DFT results

[r2SCAN meta-GGA] TiN in Fm-3m, ordered alloy with Si on 1 of 8 Ti sites, neutral Ti7SiN8 cell of symmetry Fm-3m: average lattice constant a (per host unit cell) = 4.201 Å